DFT results

Within DFT-PBE, the (110) surface of vacancy-ordered double perovskite cesium hexabromoplatinate(IV) (film 11.7 angstroms in thickness) is found to have a surface energy of 0.1 J/m2. Within DFT-PBE, a neutral Cu vacancy (site 2 of 2) in Cu3NbSe2S2 (space group Cmm2) (32-atom cell, from the pure elements) (remark: doubtful: it includes the strain energy of another functional's geometry) is found to have a defect formation energy of 1.0 eV. Within DFT-PBE, a substitutional manganese impurity at the tin site (MnSn) in ordered Sn<sub>0.125</sub>Ge<sub>0.875</sub> (space group I-42m, No. 121) (1 in every 4 substituted) (remark: doubtful: the moment doesn't fit the electron count, so bands are partly filled on this k-mesh) is found to have a net spin moment of the cell of 3.113 μB and a largest spin moment on one atom of 3.285 μB. ordered CdS<sub>0.5</sub>Se<sub>0.5</sub> (space group P3m1, No. 156) was studied in DFT-PBEsol, where its lattice constant a equals 4.216 Å and its lattice constant c equals 6.883 Å. In2AlGaO6 (indium aluminum gallium oxide) (space group No. 8) was studied in DFT-PBEsol, where its energy of formation equals -2.0 eV/atom. Within PET-OMat-S+D3(BJ) (machine-learned potential), an isolated sheet of beta-indium(II) selenide (2L) (remark: without LO-TO splitting) is found to have a top optical phonon of 221 cm-1. SnPtS4 (space group P-3m1) was studied in rVV10, where its lattice constant a equals 3.679 Å and its lattice constant c equals 10.91 Å. An isolated sheet of WAsBr (+2% in-plane biaxial strain) was studied in DFT-HSE06 (remark: doubtful), where its ionization energy equals 6.3 eV. The (100) surface of tetragonal YOF (space group P4/nmm) (9.5 Å film) was studied in PET-OMat-S (machine-learned potential), where its surface energy equals 1.0 J/m2. Co3PdGe4 (space group C2/m) was studied in DFT-PBE, where its density of states within about 0.2 eV of the Fermi level equals 0.674 states/eV per atom. Within DFT-r2SCAN, Si<sub>2</sub>CGe (space group P3m1, No. 156) is found to have a lattice constant a of 3.450 Å and a lattice constant c of 5.900 Å. Within DFT-PBEsol, PdPtSi (space group I-4m2, No. 119) is found to have a volume of 15 Å³/atom. Within vdW-DF-cx, a sheet of W2S3Se (space group Pm) (1 layer) is found to have a calculated smallest direct gap of 1.867 eV. Within PBE+D3(BJ), a neutral Ba interstitial in trigonal BaSi2 (space group P-3m1) (54-atom cell, Si-rich) (remark: doubtful: it includes the strain energy of another functional's geometry) is found to have a defect formation energy of 5.3 eV. Within DFT-PBEsol, the (001) surface of NiPdSi<sub>2</sub> (space group P2<sub>1</sub>/m, No. 11) (film 17.5 angstroms in thickness) is found to have a surface energy of 1.9 J/m2. The (10-10) surface of tungsten mononitride (WN) (space group P6<sub>3</sub>mc, No. 186) (film 7.5 angstroms in thickness) was studied in WC (remark: doubtful: it includes the strain energy of another functional's geometry), where its surface energy equals 1.8 J/m2. Within HSE03, a substitutional aluminum impurity at the germanium site (AlGe) in a sheet of GeTiO<sub>3</sub> (1 in every 6 substituted) (remark: doubtful) is found to have an ionization energy of 4.5 eV. The (11-20) surface of WTaC (space group P3m1, No. 156) (film 7.7 angstroms in thickness) was studied in DFT-PBE, where its work function equals 3.9 eV. Within DFT-r2SCAN, Cu<sub>2</sub>Co<sub>3</sub> (space group Immm, No. 71) is found to have a net moment of 1.1 μB/atom. Within DFT-PBEsol, the (0001) surface of SnMg<sub>3</sub> (space group P6<sub>3</sub>/mmc, No. 194) (film 15.6 angstroms in thickness) (remark: doubtful) is found to have a density of states within about 0.2 eV of the Fermi level of 0.389 states/eV per atom. A substitutional phosphorus impurity at the sulfur site (PS) in 2H-tungsten(IV) sulfide (1 in every 16 substituted) was studied in rev-vdW-DF2, where its substitution energy equals 1.8 eV. A substitutional selenium impurity at the chlorine site (SeCl) in rock-salt caesium chloride (space group Fm-3m, No. 225) (1 in every 16 substituted) was studied in DFT-PBEsol, where its substitution energy equals 3.5 eV. HgCd<sub>2</sub>Mg<sub>2</sub>S<sub>5</sub> (space group R3m, No. 160) was studied in PET-MAD-S 1.6 (machine-learned potential), where its energy of formation equals -1.0 eV/atom. Within MACE-MPA-0 (machine-learned potential), Ni<sub>2</sub>Co<sub>6</sub>SiGe<sub>3</sub> (space group Pm, No. 6) is found to have a bulk modulus of 200 GPa.